Task: estimate the optB88-vdW result for rhombohedral La3ScO6 (R3, rhombohedral).
Answer: computed band-gap energy 3.96 eV

Task: estimate the r²SCAN result for a (111) film of Ni3Fe (about 8 Å thick).
Answer: electron work function 5.10 eV

Task: estimate the r2SCAN+rVV10 result for the (110) surface of chalcopyrite MgSiAs2 (I-42d) (10.5 Å film) (remark: doubtful: it includes the strain energy of another functional's geometry).
Answer: E_surf 0.86 J m-2

Task: estimate the GGA-PBE result for the (110) surface of ZrSnS4 (Imma) (5.1 Å film).
Answer: computed smallest direct gap 1.054 eV

Task: estimate the DFT-LDA result for orthorhombic TiVO4 (Cmmm, orthorhombic).
Answer: net magnetic moment μ 0.16 μB per atom

Task: estimate the GGA-PBEsol result for a (010)-oriented surface of orthorhombic MoSi2C3 (Imm2, orthorhombic) (thickness t = 4.8 Å).
Answer: average nearest-neighbor distance 1.821 angstrom, separation of the film's two opposite outermost atomic planes 3.361 angstrom and separation of the closest pair of atoms 1.765 angstrom

Task: estimate the r²SCAN result for hexagonal HfSiO4 (hafnium silicate) (P6_3mc, hexagonal).
Answer: computed smallest direct gap 5.360 eV

Q: What does GGA-PBEsol give for a slab cut parallel to the (110) plane of CoTi (thickness ≈ 8 Å, Mn substituted for the outermost Ti)?
A: The electron work function is 4.56 eV.

Q: What does GGA-PBEsol give for cubic Sn3GeTe4 (Pm-3m, cubic)?
A: The B_0 is 49 GPa.

Task: estimate the GGA-PBEsol result for orthorhombic Pd2GeSi (Pmn2_1, orthorhombic).
Answer: DOS within ~0.2 eV of E_F 0.245 states/eV per atom

Q: What does GGA-PBE give for rhombohedral Al6WO12 (R-3, rhombohedral) (remark: doubtful)?
A: The electron effective mass is 6.26 mₑ.

Q: What does GGA-PBEsol give for C incorporated on the N sublattice in rock salt hafnium nitride (Fm-3m, cubic) (1 in every 16 substituted)?
A: The unit-cell edge length a is 4.504 angstrom, the average of the 6 shortest interatomic distances from the doping site is 2.237 angstrom and the per-atom volume change ΔV/V_0 is 0.488 %.

Q: What does GGA-PBE give for the (11-20) surface of TlBiS2 (R-3m) (8.2 Å film)?
A: The electron affinity χ is 3.22 eV.

Q: What does PBE+D3(BJ) give for a neutral vacant Li site in orthorhombic LiMg (Amm2, orthorhombic) ((10-10)-oriented, in-plane biaxial strain of -1.5%, supercell size 32 atoms)?
A: The DOS within ~0.4 eV of E_F is 0.450 states/eV per atom.

Q: What does r²SCAN give for a (110) film of SnSe (about 11 Å thick)?
A: The computed band-gap energy is 0.00 eV.

Q: What does r²SCAN give for rhombohedral RbLuOS (R3m, rhombohedral) (remark: doubtful)?
A: The hole effective mass m_h* harmonically averaged over directions is 0.607 mₑ.

Task: estimate the rev-vdW-DF2 result for the neutral Te self-interstitial in trigonal GeBi3SbTe7 (P3m1, trigonal) (36-atom supercell, referenced to the pure elements) (remark: doubtful).
Answer: E_form 1.94 eV

Q: What does GGA-PBEsol give for Cd incorporated on the Cu sublattice in rhombohedral Pt3CuAl4 (R3, rhombohedral) (1 in every 4 substituted)?
A: The DOS within ~0.4 eV of E_F is 0.250 states/eV per atom.

Task: estimate the GGA-PBEsol result for the (0001) surface of GaAs (R-3m) (20.0 Å film).
Answer: E_surf 1.27 J m-2
In experiments on GaAs (F-43m), the surface energy is 0.87 J/m² ((110) face, fracture energy, fracture experiments).

Task: estimate the PBE+D3 result for tetragonal Bi4ZnCdS8 (I-4, tetragonal).
Answer: hole effective mass m_h* harmonically averaged over directions 0.952 mₑ and ΔH_mix relative to Bi2CdS4 (I-42d) and Bi2ZnS4 (I-42d) 4.242 meV per atom

Task: estimate the PET-MAD-S 1.6+D3(BJ) (machine-learned potential) result for monoclinic Bi4S3Te3 (Cm, monoclinic) (remark: without LO-TO splitting).
Answer: highest optical phonon frequency at Γ 229 cm^-1

Q: What does r²SCAN give for a neutral vacant W site (site 1 of 2) in orthorhombic W2MoReS8 (Pmm2, orthorhombic) (24-atom supercell, referenced to the pure elements) (remark: doubtful: it includes the strain energy of another functional's geometry)?
A: The E_form is 6.11 eV.

Task: estimate the r²SCAN result for N incorporated on the O sublattice (site 2 of 4) in monoclinic aluminum niobate (1 in every 32 substituted) (remark: doubtful: the cell isn't fully relaxed).
Answer: computed largest spacing between adjacent energy levels near the Fermi level 1.755 eV and computed HOMO-LUMO energy gap ΔE_HL 1.542 eV

Q: What does DFT-LDA give for the (010) surface of Ta2O5 (Cmmm) (12.9 Å film)?
A: The ionization energy is 5.91 eV.